crystal; symmetry; case; method; remark; result
AgAl7; #166; (11-20) facet, d_slab = 7.2 Å; HSE06; -; near-Fermi-level density of states (DOS, window half-width ≈ 0.2 eV) 0.326 states/eV per atom
WCuAl; #151; -; PBEsol; -; "near-Fermi-level density of states (DOS, window half-width ≈ 0.2 eV) 0.627 states/eV per atom; elastic stiffness coefficient c11 223.3 GPa; elastic stiffness coefficient c12 163.4 GPa; elastic stiffness coefficient c13 129.6 GPa; elastic stiffness coefficient c33 334.3 GPa; elastic stiffness coefficient c44 67.72 GPa"
YbCuAs2; P4/nmm; -; HSE06; -; near-Fermi-level density of states (DOS, window half-width ≈ 0.2 eV) 0.456 states/eV per atom
NbW2S5Te; #8; -; r²SCAN+D3(BJ); -; near-Fermi-level density of states (DOS, window half-width ≈ 0.2 eV) 0.328 states/eV per atom
C11b Ti2Pd; -; -; PBEsol; -; "near-Fermi-level density of states (DOS, window half-width ≈ 0.2 eV) 0.619 states/eV per atom; ⟨v_F⟩ 4.247 10⁵ m/s"
Nb (niobium metal); #194; (10-10) facet, d_slab = 4.7 Å; r2SCAN; -; near-Fermi-level density of states (DOS, window half-width ≈ 0.2 eV) 1.550 states/eV per atom
Sr2PdCuAs2; P-6m2; (11-20) surface, 4.2 Å film; PBEsol; doubtful; near-Fermi-level density of states (DOS, window half-width ≈ 0.2 eV) 0.889 states/eV per atom
Y3PtZn3Si2; #189; -; r²SCAN+D3(BJ)-ATM; -; near-Fermi-level density of states (DOS, window half-width ≈ 0.2 eV) 0.384 states/eV per atom
Ti3Nb2Ru5; P4/mmm; -; r²SCAN+SOC; -; near-Fermi-level density of states (DOS, window half-width ≈ 0.2 eV) 0.597 states/eV per atom
Ti4MoBi; #12; (010) facet, d_slab = 6.8 Å; HSE06; -; near-Fermi-level density of states (DOS, window half-width ≈ 0.2 eV) 0.721 states/eV per atom
MoNi5; #65; -; PBEsol; -; "near-Fermi-level density of states (DOS, window half-width ≈ 0.2 eV) 0.910 states/eV per atom; Hill-averaged shear modulus G_H 107.0 GPa; VRH Young's modulus 280.0 GPa; Poisson's ratio from the Hill-averaged bulk and shear moduli 0.309; longitudinal sound velocity v_l (polycrystalline) 6.313 km s⁻¹; polycrystalline shear wave velocity 3.320 km s⁻¹"
Sn2HgS3; #139; -; r²SCAN-L; -; near-Fermi-level density of states (DOS, window half-width ≈ 0.2 eV) 0.292 states/eV per atom
V4Mo5; #139; -; vdW-DF-cx; -; near-Fermi-level density of states (DOS, window half-width ≈ 0.2 eV) 0.653 states/eV per atom
Co4PdNi3; C2/m; (010) surface, 6.3 Å film; r2SCAN; -; "near-Fermi-level density of states (DOS, window half-width ≈ 0.2 eV) 0.886 states/eV per atom; spin polarization near E_F -65.13 %; maximum local spin moment 2.148 μ_B"
HfZrTaS6; #149; freestanding sheet, 2-layer slab; HSE12s; -; near-Fermi-level density of states (DOS, window half-width ≈ 0.2 eV) 0.357 states/eV per atom
Co4Pd; #166; -; PBEsol; -; "near-Fermi-level density of states (DOS, window half-width ≈ 0.2 eV) 0.951 states/eV per atom; spin polarization near E_F -65.34 %; Hill-averaged shear modulus G_H 107.3 GPa; VRH Young's modulus 278.1 GPa; elastic stiffness coefficient c11 402.6 GPa; elastic stiffness coefficient c12 149.2 GPa"
TiNi2Cu; #123; (110) facet, d_slab = 10.7 Å; vdW-DF3-opt1; -; near-Fermi-level density of states (DOS, window half-width ≈ 0.2 eV) 0.470 states/eV per atom
Nb5VW4; #123; (101) facet, d_slab = 12.5 Å; HSE06; -; near-Fermi-level density of states (DOS, window half-width ≈ 0.2 eV) 0.720 states/eV per atom
Sc2SnO2; #139; (100) facet, d_slab = 3.6 Å; r2SCAN; -; near-Fermi-level density of states (DOS, window half-width ≈ 0.2 eV) 0.632 states/eV per atom
TaPd; #123; (110) facet, d_slab = 9.8 Å; PBEsol; -; near-Fermi-level density of states (DOS, window half-width ≈ 0.2 eV) 0.959 states/eV per atom
Ag5Se; P-62m; (10-10) surface, 4.4 Å film; AM05; -; near-Fermi-level density of states (DOS, window half-width ≈ 0.2 eV) 0.388 states/eV per atom
MoAs2 (molybdenum diarsenide); #12; -; OFR2; -; near-Fermi-level density of states (DOS, window half-width ≈ 0.2 eV) 0.358 states/eV per atom
ScTi2PtN; #140; (100) facet, d_slab = 8.5 Å; HISS; -; near-Fermi-level density of states (DOS, window half-width ≈ 0.2 eV) 0.202 states/eV per atom
VNiSi; #62; (100) facet, d_slab = 14.8 Å; r2SCAN; doubtful: the cells may be in different spin or electronic states, so their differences needn't come from the stated change; near-Fermi-level density of states (DOS, window half-width ≈ 0.2 eV) 0.920 states/eV per atom
AuAg4; -; (110)-oriented film, ≈9-Å-thick layer, film plane {210} in the underlying cubic frame, outermost Ag exchanged for Pd; PBEsol; doubtful; near-Fermi-level density of states (DOS, window half-width ≈ 0.2 eV) 0.318 states/eV per atom
Sc3Pd2Zn; #123; (110) facet, d_slab = 4.7 Å; HSE06; doubtful; near-Fermi-level density of states (DOS, window half-width ≈ 0.2 eV) 0.557 states/eV per atom
Y2Cu6Al; #164; -; r²SCAN+SOC; -; near-Fermi-level density of states (DOS, window half-width ≈ 0.2 eV) 0.456 states/eV per atom
WAlO4; #14; (010) facet, d_slab = 4.5 Å; PBEsol; -; near-Fermi-level density of states (DOS, window half-width ≈ 0.2 eV) 0.205 states/eV per atom
Pd2Te3; -; (10-10)-oriented film, ≈11 Å thick, Te → S substitution at the outermost Te sites; PBEsol; -; near-Fermi-level density of states (DOS, window half-width ≈ 0.2 eV) 0.463 states/eV per atom
BaNi2Ga2; #139; (100) facet, d_slab = 4.2 Å; HSEsol; doubtful; near-Fermi-level density of states (DOS, window half-width ≈ 0.2 eV) 0.568 states/eV per atom
LaYAgZn; P4mm; -; r²SCAN+SOC; -; "near-Fermi-level density of states (DOS, window half-width ≈ 0.2 eV) 0.856 states/eV per atom; ⟨v_F⟩ 3.032 10⁵ m/s"
TiW2CrN2; P4mm; (110) surface, 6.3 Å film; GAM; -; near-Fermi-level density of states (DOS, window half-width ≈ 0.2 eV) 0.641 states/eV per atom